Crystal, Case, Theory, Remark, Principal ²⁹Si hyperfine value (smallest in size) [MHz], Principal ²⁹Si hyperfine value (middle in size) [MHz], Principal ²⁹Si hyperfine value (largest in size) [MHz]
4H-SiC, "Nb dopant on a Si site (NbSi), 4H polytype, charge -1, spin 1, on the quasi-cubic site of Si, about C3v symmetry, nucleus: Si with 4 C at 1.83 to 1.90 Å, 3.13 Å from the atom with the most spin, mean of 6 alike", HSE06 hybrid DFT, the isotropic part lacks core polarization, -20.3, -20.8, -23.9